Simulation summary

With HISS, we obtain for a neutral Ni-on-Ca antisite in CaNiSi3 (space group I4mm) (25-atom cell) a density of states within about 0.4 eV of the Fermi level of 0.253 states/eV per atom. With r²SCAN, we obtain for the point defect Sb_Sn (site 1 of 3) in La2Pd3Sn4Zn (space group #21) (sublattice concentration 1/12) a density of states within about 0.4 eV of the Fermi level of 0.423 states/eV per atom. With MS0, we obtain for Al3GaPt4Sr2 (space group #21) a density of states within about 0.4 eV of the Fermi level of 0.464 states/eV per atom. Calculations on Al2La3Sn2Tl2 (space group #8) with TM yield a density of states within about 0.4 eV of the Fermi level of 0.397 states/eV per atom. With optB86b-vdW, we obtain for InNi3 (space group #221) a density of states within about 0.4 eV of the Fermi level of 1.149 states/eV per atom, a spin polarisation near the Fermi level of -24.48 % and a largest spin moment on one atom of 0.224 μB. With r²SCAN, we obtain for the point defect Sb_Nb (site 2 of 2) in Ca2Nb3O8 (space group #12) (sublattice concentration 1/6) (remark: doubtful: the average over energy may be far from the value at the Fermi level itself, and can even change the other way) a density of states within about 0.4 eV of the Fermi level of 0.200 states/eV per atom. With vdW-DF3-opt2, we obtain for Cu9GeZn2 (space group #123) a density of states within about 0.4 eV of the Fermi level of 0.292 states/eV per atom. Calculations on a neutral In vacancy in Sc3CoIn2 (space group P4/mmm) (24-atom cell) with r²SCAN+rVV10 yield a density of states within about 0.4 eV of the Fermi level of 0.464 states/eV per atom, a spin polarisation near the Fermi level of -1.78 %, a net spin moment of the cell of 1.828 μB and a largest spin moment on one atom of 1.577 μB. With r²SCAN+D3(BJ), we obtain for TaSe2 (space group P-6m2) a density of states within about 0.4 eV of the Fermi level of 0.625 states/eV per atom. With OFR2, we obtain for Au3GaInSn (space group #11) a density of states within about 0.4 eV of the Fermi level of 0.344 states/eV per atom. Calculations on In substituting for Sn (next to 6 S) in NbSn2S5Se (space group P1) (1 in 8) with r²SCAN+D3(BJ) yield a density of states within about 0.4 eV of the Fermi level of 0.227 states/eV per atom. Calculations on Cu4NiPt3Sc4Sn4 (space group #215) with r²SCAN yield a density of states within about 0.4 eV of the Fermi level of 0.335 states/eV per atom and an energy of mixing from ScPtCuSn and ScNiCuSn in the F-43m structure of 1.082 meV/atom. With LDA, we obtain for YRuIrB2 (space group I-4m2) a density of states within about 0.4 eV of the Fermi level of 0.308 states/eV per atom. Calculations on Ga substituting for Al in WZnAl2 (space group I4/mmm) (1 in 18) with LDA yield a density of states within about 0.4 eV of the Fermi level of 0.110 states/eV per atom. With r²SCAN, we obtain for ScRhNi4 (space group F-43m) a density of states within about 0.4 eV of the Fermi level of 1.166 states/eV per atom, a spin polarisation near the Fermi level of -58.48 % and a largest spin moment on one atom of 0.618 μB. Calculations on MoSi4Ti (space group #12) with HSE03 yield a density of states within about 0.4 eV of the Fermi level of 0.375 states/eV per atom. With rSCAN, we obtain for CrMo3N6Ta2 (space group #12) a density of states within about 0.4 eV of the Fermi level of 0.398 states/eV per atom. With HSE06, we obtain for a neutral Ge vacancy in Ba5Ge2Bi (space group I4/mcm) (32-atom cell) a density of states within about 0.4 eV of the Fermi level of 0.453 states/eV per atom. With PBEsol, we obtain for the point defect v_In^{×} (site 1 of 3) in CuIn5Pd6 (space group #12) (24-site supercell) a density of states within about 0.4 eV of the Fermi level of 0.394 states/eV per atom. With HSE06, we obtain for the point defect Va_V^{×} in Nb7V (space group #139) (32-site supercell) a density of states within about 0.4 eV of the Fermi level of 1.169 states/eV per atom. With MS-B86bl, we obtain for Mg4PtSi2 (space group #166) a density of states within about 0.4 eV of the Fermi level of 0.340 states/eV per atom. With PBEsol, we obtain for C8CrTa8V (space group #83) a density of states within about 0.4 eV of the Fermi level of 0.379 states/eV per atom, a spin polarisation near the Fermi level of -5.86 % and a largest spin moment on one atom of 0.970 μB. With optB88-vdW, we obtain for the point defect W_Sc in scandium monosulphide (ScS) (space group #194) (sublattice concentration 1/18) a density of states within about 0.4 eV of the Fermi level of 0.598 states/eV per atom. With HSE06, we obtain for Cu4La3O2P4 (space group #139) (remark: doubtful) a density of states within about 0.4 eV of the Fermi level of 0.198 states/eV per atom. With r²SCAN+rVV10, we obtain for the point defect Ca_La^{×} in BiCaCoLa2 (space group #123) (30-site supercell) a density of states within about 0.4 eV of the Fermi level of 0.549 states/eV per atom. With HSE06, we obtain for the point defect Ge_Pb^{×} in Ge2PbSr2 (space group #65) (30-site supercell) a density of states within about 0.4 eV of the Fermi level of 0.310 states/eV per atom. With r²SCAN, we obtain for the point defect Ag_Pd in PPdSr (space group #198) (sublattice concentration 1/8) a density of states within about 0.4 eV of the Fermi level of 0.362 states/eV per atom. With HSE06, we obtain for Fe8Pt (space group I4/mmm) a density of states within about 0.4 eV of the Fermi level of 0.368 states/eV per atom, a spin polarisation near the Fermi level of -44.48 % and a largest spin moment on one atom of 3.073 μB. Calculations on the point defect Nb_W^{×} (site 2 of 3) in NbW7 (space group #166) (32-site supercell) with r²SCAN yield a density of states within about 0.4 eV of the Fermi level of 0.381 states/eV per atom. With optB86b-vdW, we obtain for Al2Mo5Ti (space group #166) a density of states within about 0.4 eV of the Fermi level of 1.135 states/eV per atom. With r²SCAN+SOC, we obtain for C substituting for N (site 3 of 5) in HfZrTi3N5 (space group R3m) (20% C) a density of states within about 0.4 eV of the Fermi level of 0.347 states/eV per atom. With HSE06, we obtain for AgC2GaV4 (space group #187) a density of states within about 0.4 eV of the Fermi level of 0.405 states/eV per atom.